First-principles data

r2SCAN meta-GGA gives Mo1 Si4 V1 [C2/m, #12] an average distance from the Mo site to its 10 nearest neighbors of 2.604 angstrom.

r2SCAN meta-GGA predicts that Mo1 Si6 Ta1 Zr1 [P2, #3] has an average distance from the Mo site to its 10 nearest neighbors of 2.700 angstrom.